First-principles data

According to r2SCAN+SOC, tetragonal RbNa2TaSe4 [No. 121] has a valence split off energy of 0.20 eV, a valence spin splitting of 8 meV, a valence spin splitting coefficient α of 0.16 eV Å, a conduction spin splitting of 0.00 meV and a conduction spin splitting coefficient α of 0.05 eV Å.
At the r2SCAN+SOC level, monoclinic CuGaTeS [No. 9] shows a valence split off energy of 0.22 eV, a valence spin splitting of 16 meV, a valence spin splitting coefficient α of 0.62 eV Å, a conduction spin splitting of 15 meV and a conduction spin splitting coefficient α of 0.75 eV Å.
According to r2SCAN+SOC, wurtzite BeS [P63mc] has a valence split off energy of 0.095 eV, a valence spin splitting of 0.00 meV and a conduction spin splitting of 0.00 meV.
According to r2SCAN+SOC, sulvanite Cu3NbS4 has a valence split off energy of 0.053 eV, a valence spin splitting of 0.00 meV, a conduction spin splitting of 1 meV and a conduction spin splitting coefficient α of 0.06 eV Å.
At the r2SCAN+SOC level, 1T-ZrSe2 shows a valence split off energy of 0.47 eV, a valence spin splitting of 0.00 meV, a valence spin splitting coefficient α of 0.00 eV Å, a conduction spin splitting of 0.00 meV and a conduction spin splitting coefficient α of 0.00 eV Å.
According to r2SCAN+SOC, trigonal BaN2Br2 [No. 164] has a valence split off energy of 0.50 eV, a valence spin splitting of 0.00 meV, a valence spin splitting coefficient α of 0.00 eV Å, a conduction spin splitting of 0.00 meV and a conduction spin splitting coefficient α of 0.00 eV Å.
According to r2SCAN+SOC, Al4Sb3As [P-43m] has a valence split off energy of 0.59 eV, a valence spin splitting of 0.00 meV and a conduction spin splitting of 0.00 meV.
According to r2SCAN+SOC, Tl4HgU3O12 [Im-3m] has a valence split off energy of 0.077 eV, a valence spin splitting of 0.00 meV, a valence spin splitting coefficient α of 0.00 eV Å, a conduction spin splitting of 0.00 meV and a conduction spin splitting coefficient α of 0.00 eV Å.
At the r2SCAN+SOC level, cubic Lu2ZnSe4 [No. 227] shows a valence split off energy of 0.44 eV, a valence spin splitting of 0.00 meV, a valence spin splitting coefficient α of 0.00 eV Å, a conduction spin splitting of 0.00 meV and a conduction spin splitting coefficient α of 0.00 eV Å.
At the r2SCAN+SOC level, InAl3As4 [P-43m] shows a valence split off energy of 0.31 eV, a valence spin splitting of 0.00 meV and a conduction spin splitting of 0.00 meV.
According to r2SCAN+SOC, cubic K2NiCl6 [No. 225] has a valence split off energy of 0.070 eV, a valence spin splitting of 0.00 meV, a valence spin splitting coefficient α of 0.00 eV Å, a conduction spin splitting of 0.00 meV and a conduction spin splitting coefficient α of 0.00 eV Å.
At the r2SCAN+SOC level, monoclinic CuScTe2 [No. 12] shows a valence split off energy of 0.70 eV, a valence spin splitting of 0.00 meV, a valence spin splitting coefficient α of 0.00 eV Å, a conduction spin splitting of 0.00 meV and a conduction spin splitting coefficient α of 0.00 eV Å.
According to r2SCAN+SOC, cubic K3AuO [No. 221] has a valence split off energy of 0.025 eV, a valence spin splitting of 0.00 meV, a valence spin splitting coefficient α of 0.00 eV Å, a conduction spin splitting of 0.00 meV and a conduction spin splitting coefficient α of 0.00 eV Å.
At the r2SCAN+SOC level, trigonal SrGaGeH [No. 156] shows a valence split off energy of 0.18 eV, a valence spin splitting of 0.00 meV, a conduction spin splitting of 0.00 meV and a conduction spin splitting coefficient α of 0.22 eV Å.
At the r2SCAN+SOC level, rhombohedral ordered Ba0.5Sr0.5Se0.5S0.5 [No. 160] shows a valence split off energy of 0.29 eV, a valence spin splitting of 0.00 meV and a conduction spin splitting of 0.00 meV.
According to r2SCAN+SOC, ZnIn3AsSe4 [P1] has a valence split off energy of 0.36 eV, a valence spin splitting of 6 meV, a valence spin splitting coefficient α of 0.29 eV Å, a conduction spin splitting of 0.00 meV and a conduction spin splitting coefficient α of 0.07 eV Å.
At the r2SCAN+SOC level, cubic K2PdBr6 shows a valence split off energy of 0.28 eV, a valence spin splitting of 0.00 meV, a valence spin splitting coefficient α of 0.00 eV Å, a conduction spin splitting of 0.00 meV and a conduction spin splitting coefficient α of 0.00 eV Å.
At the r2SCAN+SOC level, PtTiS4 [P2/m] shows a valence split off energy of 0.16 eV, a valence spin splitting of 0.00 meV, a valence spin splitting coefficient α of 0.00 eV Å, a conduction spin splitting of 0.00 meV and a conduction spin splitting coefficient α of 0.00 eV Å.
At the r2SCAN+SOC level, tetragonal CuAlGeTe4 [No. 82] shows a valence split off energy of 0.62 eV, a valence spin splitting of 0.00 meV, a valence spin splitting coefficient α of 0.23 eV Å, a conduction spin splitting of 0.00 meV and a conduction spin splitting coefficient α of 0.12 eV Å.
According to r2SCAN+SOC, hexagonal Na3Sr3GaAs4 [No. 186] has a valence split off energy of 0.26 eV, a valence spin splitting of 0.00 meV, a valence spin splitting coefficient α of 0.10 eV Å and a conduction spin splitting of 0.00 meV.
According to r2SCAN+SOC, monoclinic Na2Y2ZrSe6 [No. 12] has a valence split off energy of 0.42 eV, a valence spin splitting of 0.00 meV, a valence spin splitting coefficient α of 0.00 eV Å, a conduction spin splitting of 0.00 meV and a conduction spin splitting coefficient α of 0.00 eV Å.
At the r2SCAN+SOC level, CuInTeS [Cc] shows a valence split off energy of 0.18 eV, a valence spin splitting of 61 meV, a valence spin splitting coefficient α of 1.1 eV Å, a conduction spin splitting of 32 meV and a conduction spin splitting coefficient α of 1.2 eV Å.
At the r2SCAN+SOC level, 1T-TiS2 shows a valence split off energy of 0.11 eV, a valence spin splitting of 0.00 meV, a valence spin splitting coefficient α of 0.00 eV Å, a conduction spin splitting of 0.00 meV and a conduction spin splitting coefficient α of 0.00 eV Å.
According to r2SCAN+SOC, monoclinic LiCa2AcSe4 [No. 10] has a valence split off energy of 0.38 eV, a valence spin splitting of 0.00 meV, a valence spin splitting coefficient α of 0.00 eV Å, a conduction spin splitting of 0.00 meV and a conduction spin splitting coefficient α of 0.00 eV Å.